Simulation summary

compound; system; method; remark; work function [eV]
Sn2Ge2S4TeSe3; freestanding sheet; LDA; doubtful; 5.75
Mo2ReS3Se3; freestanding sheet; PW91; doubtful; 4.06
TiSnSSe3; freestanding sheet, uniaxially strained by +2% along a shortest lattice vector; WC+SOC; doubtful; 5.89
C (carbon); freestanding sheet, +1% in-plane uniaxial strain perpendicular to the shortest lattice vector, other dimensions fixed; rSCAN; -; 4.37
MoReS4; freestanding sheet; PBEsol+SOC; -; 4.48
CuSnO2; freestanding sheet, under an in-plane biaxial strain of +2.25%; LDA; doubtful; 5.42
ordered HfTe1.5S1.5; freestanding sheet, under an in-plane biaxial strain of +2%; LDA; -; 4.83
CoNiO4; freestanding sheet, uniaxially strained by +2% along a shortest lattice vector; WC; -; 7.78